First-principles data

When Rh4Pt3Ir in R-3m (P = 1.5 GPa) is calculated with HSE03, the D(E) averaged from about 0.2 eV below to about 0.2 eV above EF is 1.246 states/eV per atom.
We ran BEEF-vdW on Zn4SeS2Te in Pmm2 (remark: doubtful: it relaxed to a cell whose proportions differ from the given one's by over 8%) and found that its bulk modulus B is 14 GPa.
When ZnCoSr2O2Se2 in P3m1 (uniaxially strained by -1.5% along [11-20]) is calculated with LDA+U (remark: not the ground state), the net magnetization is 0.38 Bohr magnetons per atom.
When ZrSc3As2 in P-4m2 is calculated with DFT-PBEsol, the stiffness matrix element C33 is 217.7 GPa, the stiffness matrix element C44 is 58.24 GPa, the unscreened plasma energy averaged over polarisation directions is 3.036 eV, the free-carrier plasma energy in the ab plane is 3.458 eV, the c-axis unscreened plasma energy is 1.931 eV and the ⟨ρλ⟩ (orientational average) is 16.62 10⁻¹⁶ Ω m².
We ran DFT-HSE06 on MoAs2 in C2/m (P = 5 GPa) and found that its theoretical energy gap is 0.00 eV. In experiments on MoAs2 (C2/m) at ambient pressure, the band gap is 0 eV (a metal, no gap).
When AgPSe in Pnma is calculated with DFT-PBEsol, the Debye temperature (elastic) is 207.8 K.
When LuP2O4Cl in P4/mmm is calculated with DFT-HSE06, the theoretical direct band gap is 1.701 eV.
When AgCu2W in P4/mmm is calculated with DFT-PBEsol, the frequency of the lowest Γ-point optical mode (negative values denote imaginary frequencies) is 87.86 cm-1, the ρph(300 K) in the ab plane is 8.910 μΩ·cm, the c-axis electron-phonon resistivity at 300 K is 19.37 μΩ·cm, the electron-phonon coupling constant λ is 0.319 and the electronic mean free path at T = 300 K is 10.23 nm.
We ran DFT-HSE06 on Zn2PbTe3 in Imm2 and found that its formation energy is -0.46 eV/atom.
We ran DFT (LDA) on ZnCdSSe in P3m1 (-2.4% biaxial strain parallel to (0001)) and found that its energy relative to the unstrained structure is 10.46 meV atom⁻¹ and its average in-plane stress (tensile positive) is -3.030 GPa.
When Mg2Cd2SeTe3 in R3m is calculated with PET-OMAD-S (machine-learned potential), the stiffness matrix element C44 is 9.30 GPa, the Hill-averaged Poisson ratio is 0.369, the polycrystalline longitudinal sound velocity is 3.392 km/s, the transverse acoustic velocity vT in polycrystalline form is 1.547 km/s and the Debye temperature (elastic) is 163.2 K.
We ran DFT (LDA) on Ir2Ta in P2/m and found that its theoretical energy gap is 0.00 eV.
We ran rev-vdW-DF2 on MoSeTe in R3m (-1.5% biaxial strain in the (0001) plane) and found that its energy relative to the unstrained structure is 6.145 meV atom⁻¹ and its average in-plane stress (tensile positive) is -2.778 GPa.
When Ga2NbTa2 in P4/mbm is calculated with DFT-PBEsol, the D(E) averaged from about 0.2 eV below to about 0.2 eV above EF is 0.340 states/eV per atom, the G_VRH is 114.4 GPa, the Hill Young's modulus EH is 287.0 GPa, the stiffness matrix element C11 is 331.8 GPa, the stiffness matrix element C12 is 126.8 GPa and the stiffness matrix element C13 is 135.2 GPa.
We ran vdW-DF-cx on TaSnSbO6 in C2 and found that its harmonic mean of the directional hole effective masses is 1.216 m_e.
We ran DFT-PBEsol on Ga2CuAsS2 in I-4m2 and found that its average volume per atom is 19.7 Å³ per atom.
When CdBeSeTe in Pmm2 (+0.5% biaxial strain parallel to (100)) is calculated with DFT-HSE06, the theoretical energy gap is 1.75 eV.
We ran PET-OMAD-S (machine-learned potential) on BeHgZnTe3 in Imm2 and found that its G_VRH is 20.57 GPa, its Hill Young's modulus EH is 54.19 GPa, its Hill-averaged Poisson ratio is 0.317, its polycrystalline longitudinal sound velocity is 3.433 km/s, its transverse acoustic velocity vT in polycrystalline form is 1.776 km/s and its Debye temperature (elastic) is 195.1 K.
We ran DFT-PBEsol on GaAu2Hf in P4/mmm and found that its theoretical energy gap is 0.00 eV.
When V4I3Br5 in Cm is calculated with LDA+U (remark: not the ground state), the max. atomic spin moment ms is 2.724 μB.
When VCuAg2Te4 in P-42m is calculated with DFT-r2SCAN, the frequency of the lowest Γ-point optical mode (negative values denote imaginary frequencies) is 37.38 cm-1, the Tr(κL)/3 at 300 K is 2.725 W m⁻¹ K⁻¹, the κph(300 K) perpendicular to the c axis is 2.407 W m⁻¹ K⁻¹, the lattice thermal conductivity in the c direction at 300 K is 3.361 W m⁻¹ K⁻¹ and the directionally averaged lattice thermal conductivity at 300 K without isotope scattering is 2.744 W m⁻¹ K⁻¹.
When Bi3Sr6I2Br in C2/m is calculated with PET-OMat-S (machine-learned potential), the bulk modulus B is 19 GPa.
When CaKBr3 in Cmcm is calculated with DFT-PBEsol, the formation energy is -2.08 eV/atom.
We ran HISS on MgCr2O5 in Cmcm and found that its net magnetization is 0.50 Bohr magnetons per atom.
When CuLi4Si in P4/mmm (at the lattice parameters of Au4CuSi) is calculated with DFT-HSE06, the theoretical energy gap is 0.00 eV.
When chalcopyrite CdSiAs2 in I-42d (+1% biaxial strain in the (100) plane) is calculated with HISS, the theoretical energy gap is 1.90 eV. Measurements on unstrained CdSiAs2 (chalcopyrite, I-42d) find a band gap of 1.55 eV (at Γ).
We ran DFT-r2SCAN on PbVMg in P4/nmm (P = 4 GPa) and found that its D(E) averaged from about 0.2 eV below to about 0.2 eV above EF is 0.586 states/eV per atom.
We ran HSE06+D3 on Sc2CF2 in R-3m (remark: without LO-TO splitting) and found that its ω_max(Γ) is 698 cm-1.
When AlRhMo in I4mm is calculated with DFT-PBEsol, the average volume per atom is 14.0 Å³ per atom.
We ran DFT-PBEsol on ZnHgCdSnS4 in Pm (remark: doubtful) and found that its ρ is 4.983 g/cm3, its lattice parameter a is 5.498 angstrom, its cell length c is 9.609 angstrom and its β angle of the conventional unit cell is 94.97 degrees.
When AuNCO in Cmcm (at the lattice parameters of AgNCO) is calculated with PBE0, the theoretical direct band gap is 2.529 eV.
When HgPbSnO2Cl2 in Cm is calculated with DFT (LDA), the me* is 0.56 m_e.